Calculations on a Si atom (bonded to 1 H at 1.49 Å and 3 Si at 2.35 to 2.36 Å; 1.6 Å into the Si from the interface) in a stack of Si(111)–SiO2 interface model 2 with HSE06 ΔSCF (remark: atoms' shifts narrowly missed their lab check; one small model of the interface; the frozen core made Si's shifts 12% too large in test molecules) yield a ΔE_B(Si 2p) referenced to the average line position inside the silicon of 0.11 eV.